With HSE06 hybrid DFT, we obtain for the (010) surface of TlF (space group Pmmn) (4.4 Å film) a surface energy γ of 0.1 J m-2.
With r2SCAN meta-GGA, we obtain for the Zr2Al3(110) surface (space group P4/m) (9.4 Å film) a surface energy γ of 2.2 J m-2.
Calculations on the (10-10) surface of SrAu2AgZn2 (space group P-3m1) (11.6 Å film) with HSE06 hybrid DFT (remark: doubtful: it includes the strain energy of another functional's geometry) yield a surface energy γ of 1.0 J m-2.
Calculations on the MgAg8In2(100) surface (space group C2/m) (14.3 Å film) with r2SCAN meta-GGA yield a surface energy γ of 0.9 J m-2.
With GGA-PBEsol, we obtain for the Li3ClI2(100) surface (space group Imm2) (8.6 Å film) a surface energy γ of 0.2 J m-2.
Calculations on the ordered W0.5Mo0.5(111) surface (space group Fd-3m) (3.6 Å film) with TM (remark: doubtful: it includes the strain energy of another functional's geometry) yield a surface energy γ of 4.1 J m-2.
Calculations on the ordered Ti2Ge0.5Si0.5(101) surface (space group P4/mcc) (7.7 Å film) with DFT-LDA (remark: doubtful: it includes the strain energy of another functional's geometry) yield a surface energy γ of 2.3 J m-2.
With HISS+SOC, we obtain for the ordered Hg0.2Zn0.8S0.6Se0.4(010) surface (space group Imm2) (7.9 Å film) (remark: doubtful: it includes the strain energy of another functional's geometry) a surface energy γ of 0.4 J m-2.
Calculations on the (11-20) surface of Ca2MgO3 (space group P-3m1) (9.7 Å film) with r2SCAN+D3(BJ) yield a surface energy γ of 1.9 J m-2.
Calculations on the La2FeCoCGe2(010) surface (space group Cm) (8.0 Å film) with GGA-PBEsol yield a surface energy γ of 1.8 J m-2.
With PET-OMat-S+D3(BJ) (machine-learned potential), we obtain for the RbKAuAs(110) surface (space group Ama2) (4.9 Å film) a surface energy γ of 0.5 J m-2.
Calculations on the (11-20) surface of BaFeO6I (space group P312) (7.9 Å film) with r2SCAN meta-GGA (remark: not the ground state) yield a surface energy γ of 0.9 J m-2.
With HSE06 hybrid DFT, we obtain for the LaPd5Ag2(100) surface (space group I4/mmm) (4.2 Å film) (remark: doubtful: it includes the strain energy of another functional's geometry) a surface energy γ of 1.2 J m-2.
With r2SCAN+SOC, we obtain for the Sc2Hf3N4(10-10) surface (space group P-3m1) (11.0 Å film) (remark: doubtful: it includes the strain energy of another functional's geometry) a surface energy γ of 2.8 J m-2.
Calculations on the HfPdZn4(110) surface (space group P4/mmm) (10.6 Å film) with HSE06 hybrid DFT (remark: doubtful: it includes the strain energy of another functional's geometry) yield a surface energy γ of 1.3 J m-2.
Calculations on the (100) surface of Sr2HfS4 (space group Pbam) (14.6 Å film) with r2SCAN meta-GGA yield a surface energy γ of 0.9 J m-2.
Calculations on the ordered In0.8Ga0.2P(100) surface (space group I-4) (13.7 Å film) with PET-MAD-S 1.6+D3(BJ) (machine-learned potential) yield a surface energy γ of 1.2 J m-2.
With r2SCAN meta-GGA, we obtain for the ScHf2Zn9(100) surface (space group C2/m) (12.5 Å film) a surface energy γ of 1.6 J m-2.
Calculations on the Ca2Ag(100) surface (space group I4/mmm) (9.2 Å film) with r2SCAN+SOC (remark: doubtful: it includes the strain energy of another functional's geometry) yield a surface energy γ of 0.7 J m-2.
With vdW-DF3-opt1, we obtain for the Sr2PdCuAs4(110) surface (space group Amm2) (7.9 Å film) (remark: doubtful: it includes the strain energy of another functional's geometry) a surface energy γ of 0.9 J m-2.
With r2SCAN meta-GGA, we obtain for the V5Pd(100) surface (space group C2/m) (13.3 Å film) a surface energy γ of 3.1 J m-2.
Calculations on the (001) surface of Zr3Al2O (space group P4132) (7.3 Å film) with optPBE-vdW (remark: doubtful: it includes the strain energy of another functional's geometry) yield a surface energy γ of 1.9 J m-2.
Calculations on the Sr2Ag2ZrS5(010) surface (space group C2/m) (5.8 Å film) with GGA-PBEsol yield a surface energy γ of 0.9 J m-2.
Calculations on the Y2MnGa3(10-10) surface (space group P63/mmc) (4.8 Å film) with r2SCAN meta-GGA yield a surface energy γ of 1.1 J m-2.